Crystal & Symmetry & Method & Remark & Directionally averaged hole effective mass (harmonic mean) [m0] \\
\hline
Rb2Al2BiAsH2 & Pm & DFT (PBEsol) & doubtful & 0.269 \\